First-principles data

Formula	Space group	Functional	Result
cubic CaYTl2	No. 225	PBEsol	Allen–Dynes logarithmic average frequency 8.0 meV; λL (clean limit) 45 nm; coherence length ξ of the defect-free superconductor 1301 nm; λ × mean-squared phonon energy 53 meV²
tetragonal ThCo2B2C	No. 139	PBEsol	Allen–Dynes logarithmic average frequency 22.6 meV; λ × mean-squared phonon energy 361 meV²
SrAu2Ge2	I4/mmm	PBEsol	Allen–Dynes logarithmic average frequency 5.2 meV; λL (clean limit) 46 nm; coherence length ξ of the defect-free superconductor 480 nm; relative width of the superconducting gap distribution on the Fermi surface 49 %; λ × mean-squared phonon energy 75 meV²
Pb6Sn	R-3m	PBEsol	Allen–Dynes logarithmic average frequency 5.3 meV; λL (clean limit) 34 nm; coherence length ξ of the defect-free superconductor 142 nm; relative width of the superconducting gap distribution on the Fermi surface 42 %; λ × mean-squared phonon energy 46 meV²
hexagonal HfTi2	No. 191	PBEsol	Allen–Dynes logarithmic average frequency 19.3 meV; λL (clean limit) 72 nm; coherence length ξ of the defect-free superconductor 255 nm; relative width of the superconducting gap distribution on the Fermi surface 47 %; λ × mean-squared phonon energy 238 meV²; μ₀H_c(0 K) 14 mT
cubic YMgRh4	No. 216	r²SCAN	Allen–Dynes logarithmic average frequency 13.7 meV; λL (clean limit, r2SCAN) 53 nm; clean-limit coherence length (r2SCAN) 271 nm; r2SCAN superconducting gap anisotropy on the Fermi surface 29 %; twice the first moment of the Eliashberg function α²F(ω) in r2SCAN 135 meV²
PdCuBe2	Fm-3m	PBEsol	Allen–Dynes logarithmic average frequency 18.7 meV; λL (clean limit) 27 nm; coherence length ξ of the defect-free superconductor 1065 nm; λ × mean-squared phonon energy 407 meV²
tetragonal CuAl4	No. 124	PBEsol	Allen–Dynes logarithmic average frequency 12.6 meV; λL (clean limit) 29 nm; coherence length ξ of the defect-free superconductor 308 nm; relative width of the superconducting gap distribution on the Fermi surface 37 %; λ × mean-squared phonon energy 277 meV²
hexagonal CaRh6Si4	No. 187	PBEsol	Allen–Dynes logarithmic average frequency 21.8 meV; λ × mean-squared phonon energy 137 meV²
C11b NbSi2	I4/mmm	PBEsol	Allen–Dynes logarithmic average frequency 27.5 meV; λ × mean-squared phonon energy 305 meV²
NaCuH3	Pm-3m	PBEsol	Allen–Dynes logarithmic average frequency 85.7 meV; λL (clean limit) 39 nm; coherence length ξ of the defect-free superconductor 294 nm; relative width of the superconducting gap distribution on the Fermi surface 21 %; λ × mean-squared phonon energy 4631 meV²
cubic Na2PdSb	No. 216	PBEsol	Allen–Dynes logarithmic average frequency 6.5 meV; λL (clean limit) 53 nm; coherence length ξ of the defect-free superconductor 278 nm; relative width of the superconducting gap distribution on the Fermi surface 15 %; λ × mean-squared phonon energy 49 meV²
tetragonal NbBeGa2	No. 139	r²SCAN	Allen–Dynes logarithmic average frequency 18.2 meV; twice the first moment of the Eliashberg function α²F(ω) in r2SCAN 182 meV²
tetragonal LaIr2Si2	No. 139	PBEsol	Allen–Dynes logarithmic average frequency 19.8 meV; λL (clean limit) 57 nm; coherence length ξ of the defect-free superconductor 4083 nm; λ × mean-squared phonon energy 256 meV²
YGe	Pnma	PBEsol	Allen–Dynes logarithmic average frequency 17.4 meV; λ × mean-squared phonon energy 97 meV²
cubic NbPdCu4	No. 216	PBEsol	Allen–Dynes logarithmic average frequency 16.2 meV; λL (clean limit) 64 nm; coherence length ξ of the defect-free superconductor 128 nm; relative width of the superconducting gap distribution on the Fermi surface 60 %; λ × mean-squared phonon energy 175 meV²
tetragonal ThHfSn	No. 129	PBEsol	Allen–Dynes logarithmic average frequency 8.7 meV; λ × mean-squared phonon energy 35 meV²
PbThSe	P4/nmm	PBEsol	Allen–Dynes logarithmic average frequency 10.7 meV; λ × mean-squared phonon energy 32 meV²
cubic ZrCu4In	No. 216	PBEsol	Allen–Dynes logarithmic average frequency 12.5 meV; λL (clean limit) 62 nm; coherence length ξ of the defect-free superconductor 2278 nm; λ × mean-squared phonon energy 90 meV²
orthorhombic NaAuSi	No. 44	PBEsol	Allen–Dynes logarithmic average frequency 13.3 meV; λ × mean-squared phonon energy 154 meV²
LiRuP	P4/nmm	PBEsol	Allen–Dynes logarithmic average frequency 19.5 meV; λ × mean-squared phonon energy 175 meV²
CoCuBe2	P4/mmm	PBEsol	Allen–Dynes logarithmic average frequency 29.6 meV; λ × mean-squared phonon energy 315 meV²
TiGa2Si	I4/mmm	r²SCAN	Allen–Dynes logarithmic average frequency 20.7 meV; λL (clean limit, r2SCAN) 62 nm; clean-limit coherence length (r2SCAN) 93 nm; r2SCAN superconducting gap anisotropy on the Fermi surface 89 %; twice the first moment of the Eliashberg function α²F(ω) in r2SCAN 393 meV²
hexagonal Zr2Mo3Al	No. 194	r²SCAN	Allen–Dynes logarithmic average frequency 18.2 meV; λL (clean limit, r2SCAN) 53 nm; clean-limit coherence length (r2SCAN) 154 nm; r2SCAN superconducting gap anisotropy on the Fermi surface 75 %; twice the first moment of the Eliashberg function α²F(ω) in r2SCAN 234 meV²
tetragonal LiZnAl2	No. 123	PBEsol	Allen–Dynes logarithmic average frequency 21.3 meV; λL (clean limit) 28 nm; coherence length ξ of the defect-free superconductor 3836 nm; λ × mean-squared phonon energy 270 meV²
tetragonal BaMgHg	No. 129	PBEsol	Allen–Dynes logarithmic average frequency 6.8 meV; λL (clean limit) 60 nm; coherence length ξ of the defect-free superconductor 1647 nm; λ × mean-squared phonon energy 51 meV²
cubic Ca2Pt	No. 225	PBEsol	Allen–Dynes logarithmic average frequency 10.5 meV; λ × mean-squared phonon energy 17 meV²
cubic MgPt3	No. 221	PBEsol	Allen–Dynes logarithmic average frequency 13.2 meV; λL (clean limit) 36 nm; coherence length ξ of the defect-free superconductor 893 nm; λ × mean-squared phonon energy 94 meV²
LiLuTl6	Fm-3m	PBEsol	Allen–Dynes logarithmic average frequency 5.6 meV; λL (clean limit) 43 nm; coherence length ξ of the defect-free superconductor 294 nm; relative width of the superconducting gap distribution on the Fermi surface 14 %; λ × mean-squared phonon energy 46 meV²
BaPdHg	P63/mmc	PBEsol	Allen–Dynes logarithmic average frequency 5.0 meV; λ × mean-squared phonon energy 17 meV²
cubic Li2HgIn	No. 225	PBEsol	Allen–Dynes logarithmic average frequency 8.3 meV; λL (clean limit) 30 nm; coherence length ξ of the defect-free superconductor 695 nm; relative width of the superconducting gap distribution on the Fermi surface 24 %; λ × mean-squared phonon energy 170 meV²
cubic IrPtP	No. 216	PBEsol	Allen–Dynes logarithmic average frequency 9.7 meV; λL (clean limit) 58 nm; coherence length ξ of the defect-free superconductor 54 nm; relative width of the superconducting gap distribution on the Fermi surface 102 %; λ × mean-squared phonon energy 286 meV²